First-principles data

According to HSE, trigonal SnPbGe2Te6 (space group P312) (remark: doubtful: it includes the strain energy of another functional's geometry) has a formation energy of -0.18 eV/atom.